r²SCAN+rVV10 gives Sr$_2$SiTe$_2$S$_2$ (P2$_1$/m) (temp. 300 K) a phonon thermal conductivity of 1.1 W/m-K, a κ$_L$ (isotopically pure) of 1.1 W/m-K, a κ$_L$ at 100 nm grain size of 0.85 W/m-K, a thermal diffusivity due to phonons of 0.82 mm²/s, a constant-volume heat capacity of 1.35 MJ/(m³ K) and a heat-capacity-weighted anharmonic linewidth (% of frequency) of 3.1. DFT (r2SCAN) predicts that Sr$_2$ScAlO$_5$ (Ima2) (temp. 300 K) has a phonon thermal conductivity of 2.8 W/m-K, a κ$_L$ (isotopically pure) of 2.8 W/m-K, a κ$_L$ at 100 nm grain size of 2.4 W/m-K, a thermal diffusivity due to phonons of 1.2 mm²/s, a constant-volume heat capacity of 2.36 MJ/(m³ K) and a heat-capacity-weighted anharmonic linewidth (% of frequency) of 3.3.